DFT results

formula; system; method; shortest adsorbate-to-substrate Si–Co bond distance [Å]; shortest Si_ads–Si_surf distance [Å]; shortest adsorbate-to-substrate H–Co bond distance [Å]; longest Si-H bond length in the adsorbate [Å]; longest Si–Si bond in the adsorbed species [Å]
SiH3SiHSiH3 on CoSi(100) (Co/Si termination) precovered by N,N′-diisopropylacetamidinate at 1.3 per nm²; 1.56 nm² cell, iPr-amd: N,N'-diisopropylacetamidinate; rev-vdW-DF2; 2.29; 2.40; 1.52; 1.88; 2.56